{"compound": "PtYP", "space_group": "P-6m2", "method": "HSE06 hybrid DFT", "calculated bandgap [eV]": 0.00}
{"compound": "YLa3Ba3O9", "space_group": "R3", "method": "HSE12", "calculated bandgap [eV]": 4.93}
{"compound": "K4CuAgSbBi", "space_group": "Cm", "system": "+1.5% [001] uniaxial strain", "method": "AM05", "calculated bandgap [eV]": 0.92}
{"compound": "Ca2PbCl6", "space_group": "P-31m", "method": "HSE06+D3", "calculated bandgap [eV]": 5.10}
{"compound": "Mg5CaAs4", "space_group": "P-3m1", "system": "+1% equibiaxial strain in (0001)", "method": "HSE06 hybrid DFT", "calculated bandgap [eV]": 1.54}
{"compound": "UYO4", "space_group": "P4/mmm", "method": "MGGAC", "remark": "doubtful", "calculated bandgap [eV]": 0.00}
{"compound": "Ba3As2S8", "space_group": "P-3m1", "system": "-1.5% biaxial strain in the (0001) plane", "method": "DD-r²SCANH", "calculated bandgap [eV]": 2.60}
{"compound": "Ti2TaSi3C6", "space_group": "P3m1", "method": "DFT (PBEsol)", "calculated bandgap [eV]": 0.00}